DFT results

diamond cubic Si [Fd-3m], interstitial Au, charge 0, spin 1/2, about Td symmetry, nucleus: Si with 4 Si at 2.36 Å, 7.08 Å from the atom with the most spin, mean of 4 alike by r2SCAN on HSE06 geometries (remark: this charge is never the stable one; probably depends on the cell's size; rough, as it's sensitive to the k-mesh; the isotropic part lacks core polarization) → A_iso(²⁹Si) -4.44 MHz, ²⁹Si dipolar hyperfine coupling T (A∥ = a_iso + 2T) -0.03 MHz